Computed values

Task: estimate the r2SCAN result for hexagonal Hf5GaSn3 (No. 193) (uniaxial strain ε = -1% along [1-100]).
Answer: DOS near E_F (about ±0.4 eV) 0.507 states/eV per atom

Task: estimate the PBEsol result for Ba4Ta2O9 (P63/m) (+2.4% biaxial strain in the (0001) plane).
Answer: strain energy 9.015 meV atom⁻¹ and average in-plane normal stress (+ tensile, − compressive) 3.417 GPa

Q: What does PBEsol give for hexagonal Ag2Hg (No. 191)?
A: The formation energy is 0.08 eV per atom.

Q: What does PBE give for rhombohedral Al2PAs (No. 160) (remark: doubtful: it includes the strain energy of another functional's geometry)?
A: The energy per atom referenced to the P3m1 structure is -0.76 meV atom⁻¹.

Task: estimate the LDA result for In2PI (P3m1).
Answer: DOS near E_F (about ±0.4 eV) 0.211 states/eV per atom

Task: estimate the GFN1-xTB (tight binding) result for titanium nitride (biaxial ε_∥ = -3%, (001) plane) (remark: without LO-TO splitting).
Answer: highest Γ-point phonon frequency 367 cm-1

Task: estimate the LDA result for orthorhombic silicon diselenide (No. 72) (biaxial ε_∥ = +1.5%, (001) plane) (remark: doubtful: it relaxed to a cell whose proportions differ from the given one's by over 8%).
Answer: hole conductivity effective mass (directional harmonic mean) 1.194 mₑ, strain energy 0.654 meV atom⁻¹ and average in-plane normal stress (+ tensile, − compressive) 0.384 GPa

Q: What does PET-MAD-S 1.6 (machine-learned potential) give for Tl3ClBr2 (P-6m2) (-2.4% biaxial strain in the (0001) plane) (remark: without LO-TO splitting)?
A: The highest Γ-point phonon frequency is 147 cm-1.